Computed values

Cs2Ag2HfTe4 (C222)
functional: r²SCAN+rVV10
calculated direct gap E_g,dir with spin-orbit coupling included: 2.08 eV

InScSr2Te5 (Cmc21, #36)
functional: r²SCAN+rVV10
calculated direct gap E_g,dir with spin-orbit coupling included: 1.06 eV

C10H8N2O2S2Sn (P-1, #2)
functional: r²SCAN+rVV10
calculated direct gap E_g,dir with spin-orbit coupling included: 2.75 eV

GaI4NaTl2 (P2/m, #10)
functional: r²SCAN+rVV10
calculated direct gap E_g,dir with spin-orbit coupling included: 1.71 eV

BrPo (C2/m, #12)
functional: r²SCAN+rVV10
calculated direct gap E_g,dir with spin-orbit coupling included: 0.47 eV

Rb2SnF8 (C2/m)
functional: r2SCAN
calculated direct gap E_g,dir with spin-orbit coupling included: 3.94 eV

Cu3AuS2 (P1)
functional: r2SCAN
calculated direct gap E_g,dir with spin-orbit coupling included: 0.92 eV

Ag3Sb4Sc3 (I-43d, #220)
functional: r2SCAN
calculated direct gap E_g,dir with spin-orbit coupling included: 0.68 eV